Computed values

formula & space group & system & method & remark & result \\
\hline
trigonal CdHg5S6 & P31m & - & PET-OMat-S (machine-learned potential) & - & polycrystalline transverse sound velocity 1.548 km/s; θD from the mean sound velocity 173.2 K \\
ScAl2N3 & Cm & - & PET-OMAD-S+D3(BJ) (machine-learned potential) & - & cell volume per atom 11.3 Å^3/atom \\
hexagonal TaPbSe2 & P-6m2 & (11-20) facet, 8.5 Å thin film & SevenNet-0 (machine-learned potential) & - & E_surf 0.53 J/m^2 \\
hexagonal WHfSe2Te2 & P-6m2 & Bi-on-Te substitution, site fraction 1/8 & PBE+D3(BJ) & - & energy of substitution 0.45 eV \\
α-Pt2Si & - & - & PBEsol & - & near-Fermi-level density of states (DOS, window half-width ≈ 0.2 eV) 0.253 states/eV per atom; avg. Fermi velocity vF 10.44 10⁵ m/s \\
ε-TaN & P-62m & (10-10) facet, 16.5 Å thin film & PBE & doubtful: it includes the strain energy of another functional's geometry & E_surf 2.77 J/m^2 \\
Hf2SnSO5 & - & free-standing 2D crystal & MACE-MPA-0+D3(BJ) (machine-learned potential) & - & ΔE_mix vs. isostructural 2D Hf2SnS6 and 2D Hf2SnO6 78.09 meV per atom \\
monoclinic Hf2ZrTiS8 & P2/m & neutral Hf vacancy (site 2 of 2), relative to the pure elements, supercell of 24 atoms & PBE+D3(BJ) & - & E_f 9.23 eV \\
rhombohedral AgAlSSe & R3m & Sb-on-Se substitution, ε_biaxial = +3%, strain plane (0001) in the ordered-cell basis, doping level 1/7 & PBEsol & - & energy of substitution 1.07 eV \\
rhombohedral TiNbCN & R3m & Mo-on-Ti substitution, site fraction 1/7 & r²SCAN & - & near-Fermi-level density of states (DOS, window half-width ≈ 0.4 eV) 0.344 states/eV per atom \\
hexagonal CoAg & P-6m2 & (11-20) facet, 5.3 Å thin film & WC & - & net magnetic moment μ 0.88 Bohr magnetons per atom \\
body-centered cubic Nb & - & - & PBEsol & - & near-Fermi-level density of states (DOS, window half-width ≈ 0.2 eV) 1.524 states/eV per atom; avg. Fermi velocity vF 5.576 10⁵ m/s \\